| Compound | Space group | System | Method | Remark | Result |
|---|---|---|---|---|---|
| aluminum nitride | - | nitrogen self-interstitial, charge 0, spin 1/2, about Cs symmetry | HSE06 | - | net spin on all the Al atoms 0.06 electrons; net spin on all the N atoms 0.94 electrons |
| sapphire (alumina) | - | defect pair of carbon at the aluminum position and an aluminum vacancy defect, charge 0, spin 1, about C1 symmetry | HSE06 | the ground state is unsure | net spin on all the Al atoms -0.03 electrons; net spin on all the C atoms 0.00 electrons; net spin on all the O atoms 2.03 electrons |
| monoclinic HfO2 | P21/c | Al on Hf's site next to N on O's site, charge +3, spin 1/2, on the O site with 3 Hf at a mean 2.08 Å, about C1 symmetry | PBEsol on HSE06 geometries | - | net spin on all the Al atoms 0.01 electrons; net spin on all the Hf atoms 0.05 electrons; net spin on all the N atoms 0.51 electrons; net spin on all the O atoms 0.43 electrons |
| silicon | - | defect pair of an aluminum substitutional and a chromium interstitial, charge +1, spin 2, about Cs symmetry | r2SCAN on HSE06 geometries | - | net spin on all the Al atoms 0.01 electrons; net spin on all the Cr atoms 3.51 electrons; net spin on all the Si atoms 0.48 electrons |